Calculations on a surface Si atom (bonded to 3 Si, and to Hf of the adsorbate; 0.1 Å above the adsorbate-free surface's top heavy atom) beside the adsorbed product of the step Si-H* + HfCl4 → Si-HfCl3* + HCl on H/Si(111) (1 ML, one H on each top Si) (surface coverage 0.87 nm⁻²) with PBEsol ΔSCF on r2SCAN+rVV10 geometries (remark: its lab check passed, but had no case like this; the product may have lower forms) yield a core-level Si 2p3/2 binding energy (from the vacuum level of the adsorbate-free surface, calibrated to one measured line) of 103.92 eV and a core-level Si 2p3/2 binding-energy shift (relative to the substrate's own line) of -0.20 eV.
With harmonic transition-state theory on rev-vdW-DF2, we obtain for the decomposition of surface-bound N2H4 to surface-bound NH2NH and H on Ir(111) with 7.8 coadsorbed NH per nm² (slab cell with a surface area of 1.03 nm²) (remark: this method missed its lab check on clean surfaces' barriers; any barrier to entering the layer is left out) a log10 of the reaction probability per collision from the gas (300 °C, if the layer doesn't block it) of -4.0.
Calculations on one HF molecule in amorphous Si:H at 10 at.% H concentration (cell composition H12Si108) (bottleneck of one simulation box, all-Si ring of size 11, nearest atom of the unperturbed glass 1.46 Å from the center, minimum guest–host separation r(H···H) = 1.22 Å) with rev-vdW-DF2 on r2SCAN+rVV10 geometries (remark: not checked against measurements; a learned potential made the glass; for the intact gas, which may also react with the glass; a lower path may be missing) yield a barrier to permeation (highest point of the easiest path through the glass, relative to the free gas) of 1.10 eV and a barrier to diffusion (highest point of the easiest path through the glass, relative to the lowest site) of 1.30 eV.
Calculations on the reaction O-H* + Hf(MeCp)2Me(OMe) → O-Hf(MeCp)2(OMe)* + CH4 (Hf(MeCp)2Me(OMe) = methoxo(methyl)bis(methylcyclopentadienyl)hafnium) on β-Si3N4(0001) with 6.0 OH and 6.0 NH per nm² (1.50 nm² cell) with r2SCAN+rVV10 (remark: the slab has a lower form) yield a length of the new Hf-O bond in the product of 2.06 Å.
Calculations on atomic N adsorbed on Si-terminated CoSi2(111) precovered with 5.4 SiCl per nm² (1.12 nm² cell) with rev-vdW-DF2 yield a net Bader charge on the adsorbate of -1.85 e, a work function change on adsorption of 0.07 eV and a highest harmonic wavenumber of the adsorbate of 646 cm-1.
With PBEsol on HSE06 geometries, we obtain for a C atom occupying an O lattice site (C_O) in wurtzite zinc oxide (charge +1, spin 3/2, about C3v symmetry, nucleus: Zn with 3 O at 1.93 to 1.94 Å and 1 C at 2.14 Å, 2.14 Å from the atom with the most spin, mean of 3 alike) (remark: this charge is never the stable one) a quadrupole coupling eQVzz/h of ⁶⁷Zn of 29.7 MHz and a net spin on the atom (in its Voronoi cell) of 0.124 electrons.
Calculations on the band of the Si-O stretch of OH bonded to Si (mixed with the motion of the slab's own bonds; the lower in wavenumber of 2 such; one mode per cell) at the reacting site after the step O-H* + SiMe3(NMe2) → O-SiMe2(NMe2)* + CH4 on a-SiO2 surface at a coverage of 4.1 OH/nm² (1.5 nm² per periodic cell) with r2SCAN+rVV10 (remark: one small patch, and a learned potential made the glass; noisy force constants; the product may have lower forms) yield a Cartesian force constant between the bond's two atoms (along the bond) of 26.2 eV/Å² and a share of the named motion in the band of 70 %.
With HSE06 (partly with r2SCAN force constants) + T-matrix and Boltzmann transport, we obtain for Mg at a substitutional site (Mg_C) in cubic carbon (space group #227) (q = +1, S = 3/2, without phonon–carrier scattering, n_def = 1×10²⁰ cm⁻³) (remark: the same calculation in r2SCAN missed its lab check on dopants that give free carriers; leaves out scattering by the defect's spin or reorientation; from a small supercell, whose images affect the defect strongly) a reduction of the lattice thermal conductivity at 300 K of 74 % and an added thermal resistivity at 300 K of 1.1 m K/kW.
Calculations on wurtzite Al0.67Sc0.33N with La on 16.7% of the cation sites ((0001) film at +1% biaxial strain, one quasi-random Al24Sc16La8N48 cell) with r2SCAN+rVV10 yield a mean Born effective charge of Al (perpendicular to c) of 2.69 e, a mean Born effective charge of Al (along c) of 2.71 e, a mean Born effective charge of Sc (perpendicular to c) of 3.06 e, a mean Born effective charge of Sc (along c) of 3.42 e, a mean Born effective charge of La (perpendicular to c) of 3.90 e and a mean Born effective charge of La (along c) of 3.87 e.
Calculations on the reaction O-H* + HfCp(OMe)3 → O-Hf(C5H5)(OMe)2* + MeOH (HfCp(OMe)3 = (cyclopentadienyl)trimethoxohafnium) on amorphous Ta2O5 with 4.7 OH per nm² (1.27 nm² cell) with HSE06-D3(BJ)//r2SCAN+rVV10 (remark: not checked against measurements; one patch of a glass that a learned potential made; the slab has a lower form) yield a reaction energy (from the separated reactants to the adsorbed products) of -2.11 eV, a reaction energy (from the separated reactants to the separated products) of -1.07 eV and a desorption energy of the gaseous product of 1.04 eV.
With HSE06, we obtain for V_O in amorphous In-Ga-Zn-O (In:Ga:Zn = 2:1:1 at. ratio) (electron chemical potential at the CBM, ½O2 as the reservoir) (remark: a learned potential made the glass; not checked against measurements) a standard deviation over sites of the formation energy (charge +2) of 0.71 eV.
With B3LYP-D4/C-PCM, we obtain for the second transition state of the Si-N bond-breaking wet-etch reaction of Si(OH)2F-NHSiH3 (SiN_x cluster model) with aqueous HF2⁻ (3 further explicit waters, etchant at 1 mol/L, associative path; at this point: 2 H transfers) a Si-N distance (bond to the leaving group) of 1.815 Å and a magnitude of the imaginary frequency of 1028 cm-1.